Simulation summary

Within BLYP, PbGeO4 [P-421m] is found to have a mean atomic volume of 13 Å^3/atom.
Mg5ZnO6 [P-4m2, No. 115] (under 6 GPa) was studied in DD-r2SCANH, where its calculated energy band gap equals 6.0 eV.
Within PBEsol, CuGePS [R3m, No. 160] (+1.12% shear, axes [1-100] and [11-20]) is found to have a near-Fermi-level density of states (DOS, window half-width ≈ 0.2 eV) of 0.085 states/eV per atom, a strain energy of 0.252 meV/atom and a shear component of the stress tensor of 0.401 GPa.
Within r²SCAN, Y3CuSnS7 [P6_3, No. 173] (under biaxial strain of +2% in the (0001) plane) is found to have a cell length a of 9.931 Å, a lattice parameter c of 6.100 Å, a density ρ of 4.292 g/cc, an average nearest-neighbor distance of 2.423 Å, a minimum first-shell coordination distance d_min of Cu of 2.227 Å and a longest Cu–X distance (X = first-shell neighbor) of 2.227 Å. When unstrained Y3CuSnS7 (hexagonal, P63) is measured, a = 9.67 Å and the density is 4.468 g/cm³ (X-ray density).
Within r²SCAN, Mg2SnTe3 [Immm, No. 71] is found to have a formation energy of -0.7 eV atom⁻¹.
Sn2PbSiO8 [Cmmm, No. 65] (lattice fixed to that of Sn2GeSiO8) was studied in B1WC, where its calculated energy band gap equals 3.0 eV.
In2Al3As2Sb3 [R3m, No. 160] was studied in AM05, where its calculated energy band gap equals 0.0 eV.
Sr2H3F [Pn-3m] was studied in r²SCAN, where its polycrystalline longitudinal sound velocity equals 5.077 km/s, its polycrystalline transverse sound velocity equals 2.990 km/s and its elastic Debye temperature θD equals 387.4 K.